{"compound": "tetragonal Si3V5", "system": "(101) slab, 4.2 Å thick film", "method": "DFT-HSE06", "remark": "doubtful: it includes the strain energy of another functional's geometry", "γ_surf [J/m2]": 2.42}
{"compound": "Ti4VN4", "space_group": "I4/m", "system": "(001) surface, 8.4 Å film", "method": "r²SCAN+D3(BJ)", "γ_surf [J/m2]": 2.15}